tetragonal STO (I4/mcm), Vac_Sr defect, charge -1, spin 1/2, about C1 symmetry, nucleus: Sr with 12 O at 2.63 to 2.88 Å, 2.78 Å from the atom with the most spin; PBEsol on HSE06 geometries (remark: this charge is never the stable one; some of the distortion may be the host's own); ⁸⁷Sr quadrupole coupling e²Qq/h: 5.20 MHz; site spin magnetisation (Voronoi-cell integration): -0.003 electrons